Simulation summary

RuCo3 in P-3m1, trigonal, (10-10)-oriented surface, 6.7 Å thick film by r2SCAN → net spin moment 1.43 μ_B/atom
Co2Pt3Cu7 in Cmmm, orthorhombic by PBEsol → net spin moment 0.33 μ_B/atom
Zr3ScCo8Al4 in Pm-3m, cubic by HSE06 → net spin moment 0.57 μ_B/atom
NbPd, (100) surface slab, thickness: approx. 9 Å, indexing: ordered cell, substitution: V for outermost Nb by HSEsol → net spin moment 0.44 μ_B/atom
FeAsSe in P21/c, (110) surface, 11.8 Å film by EV93 (remark: doubtful) → net spin moment 0.33 μ_B/atom
Pd2Ni in I4/mmm, tetragonal, (001)-oriented surface, 16.3 Å thick film by PBEsol+SOC → net spin moment 0.50 μ_B/atom
UGeO4 in I41/a, tetragonal by PBEsol → net spin moment 0.33 μ_B/atom
LiCrGe2O6 in C2/c, monoclinic, (001)-oriented surface, 10.2 Å thick film by PBEsol → net spin moment 0.30 μ_B/atom
AgNiO2, (001) surface slab, thickness: approx. 7 Å, indexing: ordered cell, substitution: Au for outermost Ag by HSE06 → net spin moment 0.25 μ_B/atom
Ba2VO4 in I4/mmm by PBEsol → net spin moment 0.11 μ_B/atom
Sc3Ga, (10-10) surface slab, ca. 11 Å thick, outermost scandium exchanged for iron by HSE12s → net spin moment 0.89 μ_B/atom
Ir5Co in P-62m by PBEsol (remark: not the ground state; doubtful) → net spin moment 0.28 μ_B/atom